## M'-type ErO4Ta
r²SCAN results
crystal density: 9.53 g/cc
energy above the convex hull of competing phases: -69 meV/atom

## F6FeZr (P-1)
r2SCAN+U results
crystal density: 3.49 g/cc
energy above the convex hull of competing phases: 20 meV/atom

## AlGa7O12 (P-1)
r²SCAN results
crystal density: 5.68 g/cc
energy above the convex hull of competing phases: 2 meV/atom
cohesive energy (E_coh): 5.12 eV atom⁻¹

## AlPt2Zr (P6_3/mmc), no spin
r²SCAN results
crystal density: 12.30 g/cc
cohesive energy (E_coh): 6.40 eV atom⁻¹
density of states at the Fermi energy: 0.568 per eV per atom

## Ca2Na3S6Sb (C2/m)
r²SCAN results
crystal density: 2.86 g/cc
energy above the convex hull of competing phases: 18 meV/atom
cohesive energy (E_coh): 3.73 eV atom⁻¹

## CaSnSr (Pnma)
r²SCAN results
crystal density: 3.90 g/cc
energy above the convex hull of competing phases: -36 meV/atom
cohesive energy (E_coh): 3.19 eV atom⁻¹

## AlMgPd (Imma)
r²SCAN results
crystal density: 5.29 g/cc
energy above the convex hull of competing phases: 19 meV/atom
cohesive energy (E_coh): 3.79 eV atom⁻¹
density of states at the Fermi energy: 0.28 per eV per atom

## NThZr3 (P2_1), no spin
r²SCAN results
crystal density: 8.06 g/cc
cohesive energy (E_coh): 6.30 eV atom⁻¹
density of states at the Fermi energy: 0.692 per eV per atom

## Zr3NiC (Cmcm)
r²SCAN results
crystal density: 6.83 g/cc
energy above the convex hull of competing phases: 24 meV/atom
cohesive energy (E_coh): 6.47 eV atom⁻¹
density of states at the Fermi energy: 0.61 per eV per atom

## Li2MgS4Sn (Pmn2_1)
r2SCAN+rVV10 results
crystal density: 2.70 g/cc
energy above the convex hull of competing phases: 6 meV/atom
cohesive energy (E_coh): 3.82 eV atom⁻¹

## CPtTi3 (Cmcm)
r²SCAN results
crystal density: 8.25 g/cc
energy above the convex hull of competing phases: 34 meV/atom
cohesive energy (E_coh): 6.37 eV atom⁻¹
density of states at the Fermi energy: 0.49 per eV per atom

## 1T-HfS2 (P-3m1)
vdW-DF3-opt2 results
crystal density: 6.14 g/cc
energy above the convex hull of competing phases: -66 meV/atom
experimental value: density = 6.03 g/cm³ (hexagonal, theoretical density)

## Mg33Pt16Sn15 (Fmm2), no spin
r²SCAN results
crystal density: 7.60 g/cc
cohesive energy (E_coh): 3.67 eV atom⁻¹
density of states at the Fermi energy: 0.156 per eV per atom

## Ag26F27Sr (Fm-3m)
r²SCAN results
crystal density: 6.95 g/cc
energy above the convex hull of competing phases: 44 meV/atom
cohesive energy (E_coh): 3.11 eV atom⁻¹
density of states at the Fermi energy: 0.04 per eV per atom

## GeIr3 (I4/mcm)
r²SCAN results
crystal density: 18.88 g/cc
energy above the convex hull of competing phases: 70 meV/atom
cohesive energy (E_coh): 6.39 eV atom⁻¹
density of states at the Fermi energy: 0.58 per eV per atom

## Na2P2Ti (Ibam)
optB86b-vdW results
crystal density: 2.20 g/cc
energy above the convex hull of competing phases: 136 meV/atom

## Cd3HgTe4 (P-43m)
r2SCAN+rVV10 results
crystal density: 6.28 g/cc
energy above the convex hull of competing phases: 4 meV/atom
cohesive energy (E_coh): 2.27 eV atom⁻¹

## As3Rh (Im-3)
r²SCAN results
crystal density: 7.09 g/cc
energy above the convex hull of competing phases: -68 meV/atom
cohesive energy (E_coh): 4.01 eV atom⁻¹
density of states at the Fermi energy: 0.01 per eV per atom
experimental value: density = 7.21 g/cm³ (skutterudite, 298 K, X-ray density)

## Pb16AuTi15O48 (I4mm)
r²SCAN results
crystal density: 7.78 g/cc
energy above the convex hull of competing phases: 28 meV/atom
cohesive energy (E_coh): 5.59 eV atom⁻¹

## Mn2Al13 (P-1)
r²SCAN results
crystal density: 3.28 g/cc
energy above the convex hull of competing phases: 61 meV/atom
cohesive energy (E_coh): 3.61 eV atom⁻¹
density of states at the Fermi energy: 0.37 per eV per atom

## GaNi2V (I4/mmm)
r²SCAN results
crystal density: 8.29 g/cc
cohesive energy (E_coh): 4.51 eV atom⁻¹
density of states at the Fermi energy: 0.54 per eV per atom

## Cl6CsW (C2/c)
r²SCAN results
crystal density: 3.71 g/cc
energy above the convex hull of competing phases: -14 meV/atom
cohesive energy (E_coh): 3.49 eV atom⁻¹
experimental value: density = 3.82 g/cm³ (single crystal)

## N2Y3 (Fddd)
r2SCAN+D4 results
crystal density: 5.40 g/cc
energy above the convex hull of competing phases: 57 meV/atom
density of states at the Fermi energy: 0.40 per eV per atom

## Sb4Sn3Sr (Pnma)
r2SCAN+rVV10 results
crystal density: 6.02 g/cc
energy above the convex hull of competing phases: -21 meV/atom
cohesive energy (E_coh): 3.28 eV atom⁻¹
density of states at the Fermi energy: 0.02 per eV per atom

## Mg3Y4Zn (P4/mmm)
r²SCAN results
crystal density: 3.88 g/cc
energy above the convex hull of competing phases: 5 meV/atom
cohesive energy (E_coh): 3.06 eV atom⁻¹
density of states at the Fermi energy: 0.83 per eV per atom

## Ti4GaB2 (Cmcm)
r²SCAN results
crystal density: 4.75 g/cc
cohesive energy (E_coh): 5.30 eV atom⁻¹
density of states at the Fermi energy: 0.486 per eV per atom

## As2CdPd7 (I4/mmm)
r²SCAN results
crystal density: 10.23 g/cc
energy above the convex hull of competing phases: 13 meV/atom
cohesive energy (E_coh): 3.94 eV atom⁻¹
density of states at the Fermi energy: 0.43 per eV per atom

## AsRhV (Pnma)
r²SCAN results
crystal density: 8.62 g/cc
energy above the convex hull of competing phases: -49 meV/atom
cohesive energy (E_coh): 4.95 eV atom⁻¹

## C2GaSnV4 (P-6m2)
r²SCAN results
crystal density: 6.88 g/cc
energy above the convex hull of competing phases: 43 meV/atom
cohesive energy (E_coh): 5.45 eV atom⁻¹
density of states at the Fermi energy: 0.61 per eV per atom

## 4H-SnS2 (P63mc)
r2SCAN+rVV10 results
crystal density: 4.38 g/cc
energy above the convex hull of competing phases: -86 meV/atom
cohesive energy (E_coh): 3.73 eV atom⁻¹
experimental value: SnS2 (P-3m1): cohesive energy = 3.49 eV per atom (heats of formation); SnS2 (α): density = 4.5 g/cm³

## weberite-type O7TaY3 (C222_1)
r2SCAN+rVV10 results
crystal density: 6.42 g/cc
energy above the convex hull of competing phases: -14 meV/atom
cohesive energy (E_coh): 7.53 eV atom⁻¹

## Cu4Rh (R-3m)
r²SCAN results
crystal density: 9.82 g/cc
energy above the convex hull of competing phases: 28 meV/atom
cohesive energy (E_coh): 4.18 eV atom⁻¹
density of states at the Fermi energy: 0.49 per eV per atom